Q: What does r2SCAN on HSE06 geometries give for a Hf-for-Si substitution complexed with interstitial Na in α-quartz SiO2 (charge 0, spin 1/2, about C1 symmetry, nucleus: O with 2 Si at 1.61 Å, 3.35 Å from the atom with the most spin) (remark: this charge is never the stable one)?
A: The CQ(¹⁷O) is -5.30 MHz and the spin density integrated over the atom's Voronoi cell is 0.045 electrons.

Task: estimate the r2SCAN on HSE06 geometries result for a C-for-O substitution complexed with a Ca-for-Hf substitution in m-HfO2 (charge 0, spin 1, on the O site with 3 Hf at a mean 2.08 Å, about C1 symmetry, nucleus: O with 1 C at 1.33 Å, 2 Hf at 2.11 to 2.80 Å and 1 Ca at 2.25 Å, 1.33 Å from the atom with the most spin).
Answer: CQ(¹⁷O) -6.24 MHz and spin density integrated over the atom's Voronoi cell 0.267 electrons